Calculated properties

Crystal  Symmetry  Theory  Remark  Theoretical smallest valence-to-conduction band separation at the same k-point [eV]
orthorhombic DyAlO3  Pnma  r2SCAN0  4f levels left out  8.66